Relaxed structures from a DFT study of the etch step *AlBr + *O + HBr(g) → *AlBr-Br + *O-H (HBr splitting its H-Br bond; once the site has reacted with 1 HBr) on bare α-Al2O3(0001)

They can include metastable forms, forms that only their symmetry keeps from distorting, and reference structures, such as a clean host or a free molecule. Many lattices were held, and may come from another functional. Learned potentials proposed many of the starting structures, and made any amorphous part.

A slab (56 Al, 2 Br, 2 H and 84 O atoms), relaxed in r2SCAN+rVV10 with the first 35 atoms held:
144
Lattice="12.5758 0 0 -6.2879 10.891 0 0 0 25" pbc="T T F"
Al 0.001 0 6
Al 8.085 1.556 6
Al 3.594 3.112 6
Al -0.897 4.668 6
Al 7.187 6.224 6
Al 2.696 7.78 6
Al -1.796 9.335 6
O 11.002 0.59 6.137
O 1.299 1.069 6.137
O 3.871 1.453 6.137
O 6.511 2.146 6.137
O 9.383 2.625 6.137
O -0.621 3.009 6.137
O 2.019 3.702 6.137
O 4.892 4.181 6.137
O 7.464 4.565 6.137
O -2.472 5.258 6.137
O 0.401 5.737 6.137
O 2.972 6.121 6.137
O 5.612 6.814 6.137
O -4.091 7.293 6.137
O -1.519 7.677 6.137
O 1.121 8.369 6.137
O 3.994 8.848 6.137
O 6.565 9.233 6.137
O -3.37 9.925 6.137
O -0.498 10.404 6.137
O 2.074 10.789 6.137
Al 5.391 1.038 7.002
Al 0.899 2.594 7.002
Al 8.984 4.149 7.002
Al 4.492 5.705 7.002
Al 0.001 7.261 7.002
Al -4.491 8.817 7.002
Al 3.594 10.373 7.002
Al 2.698 0.516 7.283
Al 10.781 2.073 7.278
Al 6.289 3.632 7.279
Al 1.799 5.185 7.278
Al -2.698 6.747 7.282
Al 5.396 8.296 7.282
Al 0.895 9.855 7.281
O 4.285 0.069 8.27
O 6.797 0.558 8.282
O 9.59 0.932 8.286
O -0.22 1.62 8.288
O 2.295 2.116 8.283
O 5.109 2.491 8.277
O 7.869 3.176 8.274
O 10.386 3.663 8.281
O 0.608 4.041 8.283
O 3.381 4.735 8.275
O 5.894 5.232 8.277
O 8.699 5.592 8.272
O -1.108 6.282 8.281
O 1.398 6.78 8.285
O 4.203 7.166 8.28
O 6.973 7.842 8.27
O -3.081 8.337 8.277
O -0.287 8.708 8.281
O 2.476 9.399 8.288
O 4.983 9.903 8.277
O -4.773 10.271 8.27
Al 8.073 1.563 9.171
Al 3.601 3.112 9.166
Al -0.904 4.662 9.152
Al 7.193 6.232 9.181
Al 2.693 7.784 9.175
Al -1.798 9.345 9.18
Al -6.275 10.88 9.157
Al 5.381 1.037 9.59
Al 0.91 2.576 9.604
Al 8.965 4.167 9.576
Al 4.517 5.71 9.574
Al -0.011 7.258 9.568
Al -4.483 8.808 9.621
Al 3.597 10.373 9.562
O 2.991 6.346 10.449
O 8.306 7.163 10.436
O 6.547 9.443 10.422
O -3.173 9.827 10.437
O 8.394 0.094 10.509
O 11.174 0.492 10.492
O 1.083 0.964 10.487
O 3.867 1.67 10.461
O 6.693 2.031 10.474
O 9.187 2.532 10.452
O -0.593 3.21 10.511
O 2.195 3.607 10.451
O 4.702 4.09 10.47
O 7.467 4.768 10.471
O -2.29 5.132 10.465
O 0.223 5.608 10.483
O 5.786 6.705 10.47
O -1.492 7.862 10.495
O 1.277 8.233 10.488
O 3.798 8.781 10.508
O -0.681 10.31 10.465
Al 1.853 5.194 11.345
Al 10.741 2.094 11.363
Al 2.676 0.499 11.491
Al 6.29 3.643 11.472
Al -2.728 6.771 11.496
Al 5.432 8.287 11.502
Al 0.859 9.855 11.481
Al 3.581 3.096 11.739
Al -0.936 4.653 11.713
Al -6.226 10.81 11.717
Al 8.082 1.56 11.765
Al 7.2 6.262 11.77
Al 2.682 7.76 11.767
Al -1.863 9.342 11.772
O 6.966 0.459 12.627
O 9.659 1.135 12.594
O 2.44 2.01 12.571
O 5.107 2.703 12.612
O 7.696 3.078 12.625
O -2.012 3.524 12.605
O 3.172 4.645 12.593
O 6.073 5.121 12.614
O 8.716 5.791 12.616
O -1.281 6.15 12.624
O 1.524 6.607 12.59
Al -0.037 7.295 12.65
O 4.204 7.348 12.617
O 6.83 7.794 12.577
O -2.978 8.233 12.579
O -0.314 8.951 12.617
O 2.248 9.271 12.622
O 5.166 9.806 12.605
Al 3.559 10.331 12.55
O -4.749 10.422 12.584
O -2.199 10.885 12.614
O -0.349 1.522 12.734
O 0.626 4.176 12.717
Al 5.389 1.045 12.812
Al 8.991 4.144 12.809
Al 4.498 5.694 12.799
Al -4.489 8.815 13.272
Al 1.039 2.505 13.377
H 0.789 4.807 13.44
H 11.601 1.35 13.458
Br 0.857 2.69 15.611
Br -4.502 8.868 15.556

A slab (56 Al, 2 Br, 2 H and 84 O atoms), relaxed in r2SCAN+rVV10 with the first 35 atoms held:
144
Lattice="12.5758 0 0 -6.2879 10.891 0 0 0 25" pbc="T T F"
Al 0.001 0 6
Al 8.085 1.556 6
Al 3.594 3.112 6
Al -0.897 4.668 6
Al 7.187 6.224 6
Al 2.696 7.78 6
Al -1.796 9.335 6
O 11.002 0.59 6.137
O 1.299 1.069 6.137
O 3.871 1.453 6.137
O 6.511 2.146 6.137
O 9.383 2.625 6.137
O -0.621 3.009 6.137
O 2.019 3.702 6.137
O 4.892 4.181 6.137
O 7.464 4.565 6.137
O -2.472 5.258 6.137
O 0.401 5.737 6.137
O 2.972 6.121 6.137
O 5.612 6.814 6.137
O -4.091 7.293 6.137
O -1.519 7.677 6.137
O 1.121 8.369 6.137
O 3.994 8.848 6.137
O 6.565 9.233 6.137
O -3.37 9.925 6.137
O -0.498 10.404 6.137
O 2.074 10.789 6.137
Al 5.391 1.038 7.002
Al 0.899 2.594 7.002
Al 8.984 4.149 7.002
Al 4.492 5.705 7.002
Al 0.001 7.261 7.002
Al -4.491 8.817 7.002
Al 3.594 10.373 7.002
Al 2.698 0.516 7.284
Al 10.781 2.074 7.277
Al 6.289 3.633 7.279
Al 1.799 5.185 7.279
Al -2.698 6.747 7.282
Al 5.396 8.295 7.282
Al 0.894 9.855 7.281
O 4.287 0.069 8.27
O 6.801 0.558 8.286
O 9.589 0.932 8.286
O -0.221 1.617 8.29
O 2.295 2.115 8.283
O 5.11 2.491 8.277
O 7.869 3.177 8.273
O 10.386 3.663 8.28
O 0.607 4.039 8.282
O 3.381 4.736 8.276
O 5.893 5.234 8.276
O 8.699 5.592 8.272
O -1.109 6.282 8.281
O 1.397 6.779 8.284
O 4.201 7.17 8.286
O 6.973 7.842 8.269
O -3.082 8.337 8.276
O -0.286 8.708 8.28
O 2.478 9.399 8.288
O 4.984 9.903 8.276
O -4.772 10.271 8.268
Al 8.073 1.57 9.174
Al 3.602 3.112 9.167
Al -0.903 4.661 9.152
Al 7.192 6.233 9.181
Al 2.685 7.782 9.179
Al -1.797 9.344 9.181
Al -6.27 10.877 9.161
Al 3.598 10.374 9.54
Al 5.383 1.035 9.592
Al 0.909 2.575 9.606
Al 8.966 4.169 9.577
Al 4.516 5.711 9.577
Al -0.013 7.257 9.573
Al -4.48 8.807 9.621
O 9.186 2.535 10.449
O 8.306 7.162 10.436
O 6.552 9.442 10.42
O -3.172 9.828 10.437
O 8.41 0.084 10.523
O 11.163 0.485 10.499
O 1.08 0.962 10.489
O 3.868 1.669 10.462
O 6.697 2.027 10.475
O -0.594 3.207 10.513
O 2.195 3.606 10.45
O 4.703 4.09 10.471
O 7.466 4.768 10.471
O -2.288 5.133 10.465
O 0.224 5.604 10.482
O 2.99 6.35 10.452
O 5.786 6.707 10.471
O -1.497 7.863 10.49
O 1.279 8.23 10.484
O 3.799 8.803 10.526
O -0.678 10.307 10.467
Al 1.851 5.192 11.346
Al 10.738 2.097 11.37
Al 2.677 0.496 11.493
Al 6.29 3.642 11.473
Al -2.726 6.77 11.495
Al 5.439 8.286 11.514
Al 0.857 9.848 11.491
Al 3.578 3.094 11.739
Al -0.935 4.653 11.713
Al -6.22 10.803 11.725
Al 8.083 1.561 11.775
Al 7.202 6.259 11.77
Al 2.676 7.757 11.78
Al -1.862 9.339 11.771
Al 3.562 10.328 12.384
O 6.962 0.458 12.625
O 9.662 1.133 12.581
O 2.436 2.008 12.57
O 5.106 2.702 12.612
O 7.695 3.08 12.628
O -2.012 3.526 12.607
O 3.171 4.643 12.593
O 6.074 5.119 12.615
O 8.719 5.79 12.615
O -1.28 6.149 12.627
O 1.52 6.603 12.596
O 4.204 7.343 12.616
O 6.835 7.788 12.581
O -2.974 8.23 12.58
O -0.317 8.944 12.621
O 2.25 9.275 12.615
O 5.165 9.803 12.596
O -4.742 10.417 12.589
O -2.198 10.882 12.614
O -0.352 1.512 12.739
O 0.626 4.17 12.717
Al -0.038 7.292 12.694
Al 5.387 1.045 12.818
Al 8.992 4.144 12.816
Al 4.498 5.69 12.803
Al -4.485 8.808 13.277
Al 1.034 2.497 13.379
H 0.79 4.794 13.444
H 11.594 1.315 13.455
Br 0.869 2.698 15.613
Br -4.492 8.833 15.56

A slab (56 Al, 2 Br, 2 H and 84 O atoms), relaxed in r2SCAN+rVV10 with the first 35 atoms held:
144
Lattice="12.5758 0 0 -6.2879 10.891 0 0 0 25" pbc="T T F"
Al 0.001 0 6
Al 8.085 1.556 6
Al 3.594 3.112 6
Al -0.897 4.668 6
Al 7.187 6.224 6
Al 2.696 7.78 6
Al -1.796 9.335 6
O 11.002 0.59 6.137
O 1.299 1.069 6.137
O 3.871 1.453 6.137
O 6.511 2.146 6.137
O 9.383 2.625 6.137
O -0.621 3.009 6.137
O 2.019 3.702 6.137
O 4.892 4.181 6.137
O 7.464 4.565 6.137
O -2.472 5.258 6.137
O 0.401 5.737 6.137
O 2.972 6.121 6.137
O 5.612 6.814 6.137
O -4.091 7.293 6.137
O -1.519 7.677 6.137
O 1.121 8.369 6.137
O 3.994 8.848 6.137
O 6.565 9.233 6.137
O -3.37 9.925 6.137
O -0.498 10.404 6.137
O 2.074 10.789 6.137
Al 5.391 1.038 7.002
Al 0.899 2.594 7.002
Al 8.984 4.149 7.002
Al 4.492 5.705 7.002
Al 0.001 7.261 7.002
Al -4.491 8.817 7.002
Al 3.594 10.373 7.002
Al 2.699 0.52 7.279
Al 10.781 2.078 7.278
Al 6.288 3.633 7.279
Al 1.797 5.185 7.284
Al -2.696 6.744 7.282
Al 5.392 8.293 7.281
Al 0.896 9.852 7.279
O 4.286 0.063 8.269
O 6.801 0.557 8.282
O 9.594 0.93 8.287
O -0.216 1.617 8.284
O 2.297 2.111 8.288
O 5.112 2.491 8.273
O 7.869 3.176 8.273
O 10.383 3.669 8.279
O 0.61 4.04 8.283
O 3.382 4.736 8.275
O 5.891 5.232 8.277
O 8.695 5.595 8.272
O -1.115 6.285 8.28
O 1.397 6.782 8.279
O 4.2 7.164 8.284
O 6.969 7.845 8.277
O -3.089 8.339 8.277
O -0.286 8.71 8.278
O 2.48 9.398 8.285
O 4.989 9.898 8.281
O -4.773 10.268 8.269
Al -6.271 10.885 9.133
Al 8.081 1.566 9.17
Al 3.603 3.121 9.174
Al -0.902 4.666 9.171
Al 7.185 6.223 9.18
Al 2.684 7.774 9.179
Al -1.794 9.337 9.17
Al 5.403 1.038 9.571
Al 0.913 2.595 9.622
Al 8.97 4.171 9.574
Al 4.496 5.708 9.586
Al -0.012 7.252 9.581
Al -4.488 8.793 9.607
Al 3.59 10.365 9.559
O 3.893 1.668 10.437
O 9.186 2.533 10.448
O 8.299 7.162 10.437
O 6.568 9.448 10.45
O -3.201 9.832 10.441
O 8.397 0.094 10.507
O 11.179 0.496 10.481
O 1.093 0.945 10.493
O 6.696 2.027 10.472
O -0.612 3.21 10.475
O 2.217 3.595 10.457
O 4.706 4.092 10.476
O 7.467 4.768 10.473
O -2.299 5.131 10.482
O 0.212 5.622 10.469
O 2.976 6.334 10.47
O 5.783 6.706 10.473
O -1.519 7.881 10.474
O 1.283 8.245 10.473
O 3.804 8.775 10.502
O -0.688 10.31 10.468
Al 10.748 2.117 11.348
Al 2.742 0.529 11.354
Al 1.806 5.165 11.442
Al 6.283 3.643 11.473
Al -2.724 6.761 11.487
Al 5.414 8.275 11.497
Al 0.864 9.839 11.476
Al 6.277 10.811 11.669
Al 8.083 1.557 11.762
Al 3.551 3.115 11.771
Al -0.893 4.646 11.757
Al 7.199 6.263 11.767
Al 2.68 7.754 11.763
Al -1.851 9.318 11.759
O 6.962 0.448 12.619
O 9.668 1.14 12.586
O 2.486 1.946 12.557
O 5.104 2.694 12.603
O 7.697 3.078 12.618
O -2.01 3.513 12.606
O 0.646 4.204 12.573
O 3.187 4.645 12.631
O 6.077 5.128 12.619
O 8.71 5.802 12.623
O -1.305 6.175 12.624
O 1.547 6.647 12.619
O 4.21 7.354 12.621
O 6.828 7.81 12.576
O -3.006 8.253 12.565
O -0.315 8.923 12.614
O 2.249 9.273 12.618
O 5.153 9.79 12.597
Al 3.552 10.335 12.576
O -2.216 10.861 12.591
Al 5.379 1.033 12.762
O -0.32 1.469 12.77
Al 8.995 4.149 12.773
Al 4.5 5.699 12.803
Al -0.023 7.268 12.754
O -4.822 10.529 12.759
Al -4.496 8.786 13.297
H 11.548 1.468 13.436
H 0.834 4.394 13.495
Al 1.321 1.281 13.583
Br -4.456 8.829 15.574
Br 1.077 1.84 15.736

A slab (56 Al, 2 Br, 2 H and 84 O atoms), relaxed in r2SCAN+rVV10 with the first 35 atoms held:
144
Lattice="12.5758 0 0 -6.2879 10.891 0 0 0 25" pbc="T T F"
Al 0.001 0 6
Al 8.085 1.556 6
Al 3.594 3.112 6
Al -0.897 4.668 6
Al 7.187 6.224 6
Al 2.696 7.78 6
Al -1.796 9.335 6
O 11.002 0.59 6.137
O 1.299 1.069 6.137
O 3.871 1.453 6.137
O 6.511 2.146 6.137
O 9.383 2.625 6.137
O -0.621 3.009 6.137
O 2.019 3.702 6.137
O 4.892 4.181 6.137
O 7.464 4.565 6.137
O -2.472 5.258 6.137
O 0.401 5.737 6.137
O 2.972 6.121 6.137
O 5.612 6.814 6.137
O -4.091 7.293 6.137
O -1.519 7.677 6.137
O 1.121 8.369 6.137
O 3.994 8.848 6.137
O 6.565 9.233 6.137
O -3.37 9.925 6.137
O -0.498 10.404 6.137
O 2.074 10.789 6.137
Al 5.391 1.038 7.002
Al 0.899 2.594 7.002
Al 8.984 4.149 7.002
Al 4.492 5.705 7.002
Al 0.001 7.261 7.002
Al -4.491 8.817 7.002
Al 3.594 10.373 7.002
Al 2.695 0.52 7.283
Al 10.779 2.071 7.284
Al 6.288 3.632 7.281
Al 1.801 5.182 7.276
Al -2.7 6.744 7.281
Al 5.394 8.297 7.283
Al 0.9 9.858 7.281
O 4.276 0.066 8.275
O 6.791 0.559 8.28
O 9.59 0.928 8.285
O -0.22 1.623 8.285
O 2.295 2.118 8.272
O 5.105 2.486 8.269
O 7.87 3.173 8.282
O 10.378 3.665 8.277
O 0.603 4.052 8.28
O 3.38 4.736 8.266
O 5.899 5.23 8.277
O 8.698 5.599 8.279
O -1.11 6.283 8.28
O 1.399 6.792 8.28
O 4.215 7.161 8.269
O 6.983 7.844 8.276
O -3.074 8.335 8.293
O -0.292 8.71 8.285
O 2.47 9.391 8.295
O 4.99 9.895 8.287
O -4.775 10.261 8.277
Al 8.081 1.553 9.182
Al 3.596 3.116 9.156
Al -0.914 4.652 9.159
Al 7.192 6.229 9.181
Al 2.721 7.775 9.175
Al -1.796 9.359 9.187
Al -6.282 10.886 9.18
Al -0.002 7.259 9.512
Al 5.387 1.049 9.583
Al 0.895 2.581 9.605
Al 8.966 4.142 9.586
Al 4.52 5.703 9.593
Al -4.493 8.812 9.588
Al 3.593 10.376 9.594
O 1.107 0.949 10.446
O 2.187 3.611 10.431
O 4.7 4.07 10.444
O 2.989 6.353 10.418
O 8.365 0.102 10.487
O 11.174 0.484 10.489
O 3.869 1.666 10.455
O 6.681 2.038 10.478
O 9.2 2.529 10.486
O -0.603 3.245 10.498
O 7.465 4.773 10.48
O -2.307 5.139 10.459
O 0.223 5.658 10.493
O 5.803 6.714 10.456
O 8.306 7.195 10.482
O -1.453 7.845 10.532
O 1.231 8.216 10.54
O 3.789 8.749 10.486
O 6.573 9.433 10.483
O -3.187 9.802 10.478
O -0.693 10.318 10.468
Al 1.876 5.205 11.338
Al 2.676 0.541 11.461
Al 10.797 2.072 11.506
Al 6.257 3.647 11.48
Al -2.721 6.731 11.503
Al 5.382 8.278 11.49
Al 0.886 9.878 11.506
Al 3.569 3.117 11.727
Al -0.951 4.654 11.72
Al 0.001 0.018 11.759
Al 8.083 1.57 11.759
Al 7.148 6.216 11.764
Al 2.711 7.753 11.793
Al -1.81 9.366 11.787
Al -0.016 7.294 12.245
O 2.433 2.022 12.549
O 6.958 0.469 12.632
O 9.604 1.141 12.631
O -0.363 1.556 12.627
O 5.083 2.71 12.619
O 7.663 3.085 12.629
O -2.031 3.563 12.635
O 3.166 4.65 12.55
O 6.014 5.122 12.609
O 8.684 5.802 12.628
O -1.278 6.177 12.582
O 1.535 6.606 12.564
O 4.218 7.309 12.623
O 6.778 7.745 12.633
O -2.929 8.23 12.618
O -0.282 8.941 12.606
O 2.295 9.292 12.625
O 5.165 9.782 12.62
O -4.771 10.485 12.626
O -2.214 10.89 12.623
O 0.607 4.207 12.693
Al 5.38 1.057 12.783
Al 8.963 4.146 12.789
Al -4.504 8.821 12.761
Al 3.588 10.369 12.772
Al 4.455 5.666 13.069
Al 0.944 2.486 13.236
H 0.785 4.856 13.397
H 2.921 4.271 15.349
Br 1.324 2.956 15.522
Br 4.071 5.266 15.527

A slab (56 Al, 2 Br, 2 H and 84 O atoms), relaxed in r2SCAN+rVV10 with the first 35 atoms held:
144
Lattice="12.5758 0 0 -6.2879 10.891 0 0 0 25" pbc="T T F"
Al 0.001 0 6
Al 8.085 1.556 6
Al 3.594 3.112 6
Al -0.897 4.668 6
Al 7.187 6.224 6
Al 2.696 7.78 6
Al -1.796 9.335 6
O 11.002 0.59 6.137
O 1.299 1.069 6.137
O 3.871 1.453 6.137
O 6.511 2.146 6.137
O 9.383 2.625 6.137
O -0.621 3.009 6.137
O 2.019 3.702 6.137
O 4.892 4.181 6.137
O 7.464 4.565 6.137
O -2.472 5.258 6.137
O 0.401 5.737 6.137
O 2.972 6.121 6.137
O 5.612 6.814 6.137
O -4.091 7.293 6.137
O -1.519 7.677 6.137
O 1.121 8.369 6.137
O 3.994 8.848 6.137
O 6.565 9.233 6.137
O -3.37 9.925 6.137
O -0.498 10.404 6.137
O 2.074 10.789 6.137
Al 5.391 1.038 7.002
Al 0.899 2.594 7.002
Al 8.984 4.149 7.002
Al 4.492 5.705 7.002
Al 0.001 7.261 7.002
Al -4.491 8.817 7.002
Al 3.594 10.373 7.002
Al 2.694 0.521 7.284
Al 10.78 2.072 7.283
Al 6.288 3.631 7.281
Al 1.8 5.181 7.277
Al -2.698 6.743 7.281
Al 5.393 8.298 7.281
Al 0.9 9.858 7.281
O 4.275 0.066 8.276
O 6.789 0.559 8.279
O 9.588 0.928 8.282
O -0.22 1.623 8.283
O 2.296 2.12 8.275
O 5.104 2.488 8.273
O 7.87 3.174 8.281
O 10.378 3.666 8.277
O 0.605 4.053 8.281
O 3.381 4.736 8.268
O 5.898 5.229 8.277
O 8.698 5.6 8.279
O -1.109 6.283 8.282
O 1.399 6.79 8.281
O 4.214 7.16 8.27
O 6.982 7.842 8.276
O -3.074 8.335 8.293
O -0.291 8.709 8.285
O 2.47 9.391 8.292
O 4.99 9.894 8.283
O -4.775 10.26 8.275
Al 8.08 1.555 9.18
Al 3.594 3.118 9.165
Al -0.912 4.651 9.162
Al 7.191 6.227 9.177
Al 2.718 7.774 9.174
Al -1.795 9.357 9.187
Al -6.283 10.888 9.175
Al 0 7.257 9.518
Al 5.383 1.049 9.584
Al 0.897 2.582 9.61
Al 8.97 4.143 9.584
Al 4.516 5.702 9.588
Al -4.49 8.814 9.584
Al 3.59 10.377 9.588
O 1.108 0.945 10.438
O 2.19 3.614 10.441
O 2.99 6.349 10.428
O 8.363 0.103 10.483
O 11.171 0.479 10.479
O 3.868 1.667 10.463
O 6.68 2.038 10.477
O 9.198 2.53 10.482
O -0.604 3.247 10.491
O 4.698 4.076 10.454
O 7.466 4.774 10.476
O -2.305 5.14 10.461
O 0.225 5.657 10.5
O 5.802 6.713 10.457
O 8.306 7.197 10.484
O -1.453 7.846 10.531
O 1.238 8.221 10.533
O 3.789 8.751 10.479
O 6.575 9.429 10.48
O -3.188 9.801 10.48
O -0.694 10.318 10.468
Al 1.869 5.201 11.361
Al 2.67 0.547 11.47
Al 10.799 2.071 11.5
Al 6.259 3.642 11.474
Al -2.713 6.728 11.502
Al 5.385 8.286 11.477
Al 0.885 9.88 11.504
Al 3.557 3.111 11.746
Al -0.941 4.647 11.727
Al 0 0.02 11.752
Al 8.081 1.57 11.757
Al 7.16 6.217 11.756
Al 2.704 7.763 11.781
Al -1.81 9.366 11.785
Al -0.016 7.29 12.275
O 6.954 0.471 12.629
O 9.601 1.144 12.626
O -0.372 1.55 12.598
O 2.415 2.022 12.562
O 5.083 2.712 12.623
O 7.663 3.086 12.626
O -2.03 3.559 12.631
O 3.171 4.651 12.579
O 6.031 5.121 12.607
O 8.688 5.801 12.629
O -1.277 6.171 12.589
O 1.542 6.615 12.57
O 4.218 7.331 12.612
O 6.777 7.741 12.637
O -2.925 8.227 12.618
O -0.281 8.942 12.606
O 2.296 9.298 12.623
O 5.166 9.781 12.614
O -4.774 10.482 12.621
O -2.215 10.888 12.624
O 0.617 4.192 12.7
Al -4.502 8.82 12.737
Al 5.376 1.057 12.787
Al 8.967 4.143 12.783
Al 3.592 10.375 12.76
Al 4.469 5.684 12.989
Al 0.92 2.452 13.291
H 0.765 4.807 13.439
Br 4.227 5.58 15.539
Br 1.029 2.76 15.562
H 5.144 6.665 15.703

A slab (56 Al, 2 Br, 2 H and 84 O atoms), relaxed in r2SCAN+rVV10 with the first 35 atoms held:
144
Lattice="12.5758 0 0 -6.2879 10.891 0 0 0 25" pbc="T T F"
Al 0.001 0 6
Al 8.085 1.556 6
Al 3.594 3.112 6
Al -0.897 4.668 6
Al 7.187 6.224 6
Al 2.696 7.78 6
Al -1.796 9.335 6
O 11.002 0.59 6.137
O 1.299 1.069 6.137
O 3.871 1.453 6.137
O 6.511 2.146 6.137
O 9.383 2.625 6.137
O -0.621 3.009 6.137
O 2.019 3.702 6.137
O 4.892 4.181 6.137
O 7.464 4.565 6.137
O -2.472 5.258 6.137
O 0.401 5.737 6.137
O 2.972 6.121 6.137
O 5.612 6.814 6.137
O -4.091 7.293 6.137
O -1.519 7.677 6.137
O 1.121 8.369 6.137
O 3.994 8.848 6.137
O 6.565 9.233 6.137
O -3.37 9.925 6.137
O -0.498 10.404 6.137
O 2.074 10.789 6.137
Al 5.391 1.038 7.002
Al 0.899 2.594 7.002
Al 8.984 4.149 7.002
Al 4.492 5.705 7.002
Al 0.001 7.261 7.002
Al -4.491 8.817 7.002
Al 3.594 10.373 7.002
Al 2.693 0.519 7.283
Al 10.779 2.071 7.281
Al 6.29 3.631 7.28
Al 1.799 5.181 7.277
Al -2.699 6.745 7.283
Al 5.396 8.299 7.281
Al 0.899 9.859 7.281
O 4.279 0.072 8.271
O 6.788 0.561 8.277
O 9.585 0.928 8.278
O -0.221 1.625 8.278
O 2.297 2.125 8.273
O 5.105 2.495 8.276
O 7.87 3.174 8.28
O 10.38 3.664 8.279
O 0.605 4.054 8.285
O 3.383 4.737 8.273
O 5.899 5.231 8.281
O 8.702 5.594 8.275
O -1.106 6.28 8.287
O 1.402 6.787 8.289
O 4.213 7.158 8.274
O 6.979 7.838 8.276
O -3.071 8.333 8.291
O -0.292 8.708 8.289
O 2.466 9.389 8.291
O 4.983 9.894 8.272
O -4.774 10.26 8.267
Al 8.08 1.555 9.177
Al 3.594 3.116 9.164
Al -0.915 4.648 9.171
Al 7.203 6.226 9.181
Al 2.719 7.779 9.177
Al -1.799 9.364 9.185
Al 6.289 10.883 9.159
Al -0.006 7.256 9.52
Al 5.385 1.047 9.582
Al 0.895 2.581 9.606
Al 8.973 4.144 9.586
Al 4.523 5.708 9.568
Al -4.491 8.812 9.612
Al 3.586 10.376 9.587
O 1.11 0.947 10.422
O 2.189 3.616 10.449
O 3.004 6.343 10.443
O 6.549 9.44 10.442
O 8.357 0.102 10.48
O 11.164 0.481 10.46
O 3.869 1.674 10.458
O 6.68 2.04 10.473
O 9.198 2.527 10.478
O -0.598 3.249 10.5
O 4.698 4.099 10.476
O 7.471 4.772 10.479
O -2.303 5.136 10.471
O 0.226 5.648 10.516
O 5.79 6.707 10.48
O 8.307 7.175 10.462
O -1.45 7.836 10.547
O 1.236 8.216 10.537
O 3.783 8.75 10.48
O -3.17 9.808 10.455
O -0.693 10.32 10.468
Al 1.866 5.204 11.35
Al 2.665 0.523 11.453
Al 10.79 2.061 11.483
Al 6.279 3.639 11.473
Al -2.725 6.744 11.519
Al 5.41 8.307 11.483
Al 0.871 9.883 11.504
Al 3.559 3.1 11.744
Al -0.946 4.641 11.747
Al -6.285 10.89 11.719
Al 8.081 1.562 11.754
Al 7.189 6.252 11.766
Al 2.695 7.778 11.786
Al -1.839 9.359 11.793
Al -0.028 7.293 12.264
O 4.066 0 12.626
O 6.95 0.471 12.628
O 9.598 1.138 12.622
O -0.389 1.53 12.562
O 2.423 2.013 12.553
O 5.088 2.714 12.615
O 7.667 3.078 12.624
O -2.034 3.546 12.636
O 3.161 4.644 12.598
O 6.068 5.123 12.62
O 8.697 5.8 12.642
O -1.28 6.169 12.603
O 1.533 6.607 12.563
O 4.213 7.354 12.625
O 6.808 7.778 12.615
O -2.969 8.241 12.614
O -0.295 8.943 12.606
O 2.286 9.304 12.627
O 5.165 9.788 12.61
O -4.774 10.471 12.57
Al 5.373 1.057 12.779
Al 8.966 4.141 12.781
O 0.6 4.152 12.79
Al 4.488 5.692 12.751
Al 3.59 10.372 12.774
Al -4.508 8.854 13.075
Al 0.912 2.389 13.253
H 0.812 4.824 13.461
H -4.868 10.853 15.373
Br -4.575 9.366 15.54
Br 1.007 2.003 15.56
